Within HSE06, hexagonal AlAuV (space group #194) (remark: not the ground state) is found to have an atomic volume of 16.0 Å^3/atom.
Within N12, cubic LiRb2AsF6 (space group #225) is found to have an atomic volume of 14.5 Å^3/atom.
LaCeIr2Ga6 (space group Amm2) (+2% biaxial strain in the (001) plane) was studied in MACE-MPA-0 (machine-learned potential), where its atomic volume equals 20.2 Å^3/atom.
tetragonal CuPd3Mn2 (space group #123) was studied in BEEF-vdW, where its atomic volume equals 14.9 Å^3/atom.
Within PET-OMat-S (machine-learned potential), tetragonal AlGa2Sb3 (space group #119) (+2.4% uniaxial strain parallel to [100]) is found to have an atomic volume of 30.5 Å^3/atom.
Hf4CN (space group Cmmm) was studied in r2SCAN, where its atomic volume equals 15.8 Å^3/atom.
CaZrIr2 (space group P4/mmm) was studied in SevenNet-l3i5 (machine-learned potential), where its atomic volume equals 19.7 Å^3/atom.
Within r2SCANh+SOC, MgLaCuP2 (space group P3m1) (-2.4% biaxial strain in the (11-20) plane) is found to have an atomic volume of 20.0 Å^3/atom.
tetragonal Ag4MgCaSe8 (space group #82) was studied in r2SCAN, where its atomic volume equals 23.4 Å^3/atom.
Within rVV10, orthorhombic InOCl (space group #59) is found to have an atomic volume of 19.9 Å^3/atom.
Within optPBE-vdW, orthorhombic InRh2NbTa (space group #63) is found to have an atomic volume of 17.4 Å^3/atom.
orthorhombic ordered Sn0.75Ge0.25O2 (space group #71) was studied in PET-OMat-S (machine-learned potential), where its atomic volume equals 11.9 Å^3/atom.
hexagonal AlInTi4C2 (space group #187) was studied in r2SCAN, where its atomic volume equals 14.4 Å^3/atom.
monoclinic GaIn3AsPSb2 (space group #8) was studied in PET-OMat-S+D3(BJ) (machine-learned potential), where its atomic volume equals 29.3 Å^3/atom.
Si4C3Ge (space group Pmm2) (at 3 GPa) was studied in SevenNet-0 (machine-learned potential), where its atomic volume equals 12.3 Å^3/atom.
orthorhombic ZnSrBaGe (space group #38) was studied in HSE06, where its atomic volume equals 33.2 Å^3/atom.